DFT results

r2SCAN with HSE06 band edges gives interstitial Ag in MgO (Fm-3m) (remark: a lower state may be missing) a lowest stable charge of -1 e.
harmonic transition-state theory on r2SCAN+rVV10//rev-vdW-DF2 gives the dissociation of adsorbed AlHBr2 into adsorbed AlBr2 and H on W(110) (remark: the same calculation in rev-vdW-DF2 missed its lab check on barriers) a log10 of the forward rate constant in s⁻¹ (200 °C) of 11.8, a log10 of the forward rate constant in s⁻¹ (300 °C) of 12.1, a log10 of the forward rate constant in s⁻¹ (400 °C) of 12.3 and a log10 of the reaction probability per collision from the gas (300 °C) of 0.0.